First-principles data

Calculations on the ionizing electron–GeF4(NH3) collision producing GeF4 + NH3⁺ + 2e in the gas phase with r2SCAN-D4//ωB97X-D3(BJ) (remark: not checked against measurements) yield a thermochemical threshold E_th(0 K) of 10.72 eV. Calculations on the gas-phase dissociative ionization e⁻ + Zr(NMe2)4 → Zr(NMe2)3⁺ + NMe2 + 2 e⁻ with ωB97M-V//ωB97X-D3(BJ) (remark: not checked against measurements) yield a thermochemical threshold E_th(0 K) of 8.96 eV. With CCSD(T)//ωB97X-D3(BJ), we obtain for the gas-phase EI fragmentation pathway InHFCl + e⁻ → InHCl + F⁺ + 2e⁻ (remark: not checked against measurements) a thermochemical threshold E_th(0 K) of 22.17 eV. Calculations on the gas-phase dissociative electron attachment e⁻ + GeMe3(NEt2) → GeMe3⁻ + NEt2 with B2GP-PLYP-D3(BJ)//ωB97X-D3(BJ) (remark: not checked against measurements) yield a thermochemical threshold E_th(0 K) of 2.08 eV. With B2GP-PLYP-D3(BJ)//ωB97X-D3(BJ), we obtain for the Ta(OH)2⁺ + OH + 2e⁻ channel in electron ionization of gas-phase Ta(OH)3 (remark: not checked against measurements; a ground state's spin is unsure) a thermochemical threshold E_th(0 K) of 12.27 eV. With ωB97M-V//ωB97X-D3(BJ), we obtain for the ionizing electron–YCl2(SH) collision producing YCl2 + SH⁺ + 2e in the gas phase (remark: not checked against measurements) a thermochemical threshold E_th(0 K) of 14.45 eV. With ωB97M-V//ωB97X-D3(BJ), we obtain for the gas-phase dissociative electron attachment e⁻ + Zr(CH2SiMe3)Cl3 → Zr(CH2SiMe3)Cl2⁻ + Cl (remark: not checked against measurements; a ground state's spin is unsure) a thermochemical threshold E_th(0 K) of 3.91 eV. With B2GP-PLYP-D3(BJ)//ωB97X-D3(BJ), we obtain for the gas-phase dissociative electron attachment e⁻ + Zr(NH2)2(NMe2) → Zr(NH2)(NMe2) + NH2⁻ (remark: not checked against measurements; a ground state's spin is unsure) a thermochemical threshold E_th(0 K) of 3.91 eV. With B2GP-PLYP-D3(BJ)//ωB97X-D3(BJ), we obtain for the gas-phase dissociative ionization e⁻ + Se(SiMe3)Cl → Se(SiMe3)⁺ + Cl + 2 e⁻ (remark: not checked against measurements) a thermochemical threshold E_th(0 K) of 10.96 eV. With PBE0-D3(BJ)//ωB97X-D3(BJ), we obtain for the gas-phase dissociative ionization e⁻ + Si(CH2Ph)F3 → Si(CH2Ph)F2⁺ (rearranged) + F + 2 e⁻ (remark: not checked against measurements) a thermochemical threshold E_th(0 K) of 13.51 eV. With PBE0-D3(BJ)//ωB97X-D3(BJ), we obtain for the gas-phase dissociative electron attachment e⁻ + GaMe(PH3) → Ga(PH3) + CH3⁻ (remark: not checked against measurements) a thermochemical threshold E_th(0 K) of 2.50 eV. Calculations on the gas-phase dissociative electron attachment e⁻ + SiCl(OMe)3 → SiCl(OMe)2 + OCH3⁻ with PBE0-D3(BJ)//ωB97X-D3(BJ) (remark: not checked against measurements) yield a thermochemical threshold E_th(0 K) of 3.56 eV. Calculations on the gas-phase EI fragmentation pathway ZrF4(AsH3) + e⁻ → ZrF3(AsH3) + F⁺ + 2e⁻ with B2GP-PLYP-D3(BJ)//ωB97X-D3(BJ) (remark: not checked against measurements) yield a thermochemical threshold E_th(0 K) of 24.11 eV. Calculations on dissociative ionization of gas-phase HfCl3(NC4H8) by electron impact to give HfCl2(NC4H8)⁺ + Cl + 2e⁻ (ligand: pyrrolidino) with PBE0-D3(BJ)//ωB97X-D3(BJ) (remark: not checked against measurements) yield a thermochemical threshold E_th(0 K) of 11.92 eV. With B2GP-PLYP-D3(BJ)//ωB97X-D3(BJ), we obtain for the gas-phase DEA reaction CCl3I + e⁻ → CCl3 + I⁻ (remark: not checked against measurements) a thermochemical threshold E_th(0 K) of -1.31 eV. With ωB97M-V//ωB97X-D3(BJ), we obtain for the gas-phase dissociative ionization e⁻ + Zr(NH2)2(NMe2)2 → Zr(NH2)2(NMe2)⁺ + NMe2 + 2 e⁻ (remark: not checked against measurements) a thermochemical threshold E_th(0 K) of 9.23 eV.